DFT results

product complex of the gas-phase protolysis Mo(CH2CHCH2)Cp(CO)2 + H2O2 → Mo(OOH)Cp(CO)2 + CH3CHCH2, spin multiplicity 1
functional: ωB97X-D3(BJ)
Mo-C distance (bond that the reaction breaks): 2.24 Å
Mo-C Mayer bond order (bond that the reaction breaks): 1.36
H-O distance (bond that the reaction breaks): 4.53 Å
H-O Mayer bond order (bond that the reaction breaks): 0.00
Mo-O distance (bond that the reaction forms): 2.06 Å
Mo-O Mayer bond order (bond that the reaction forms): 0.79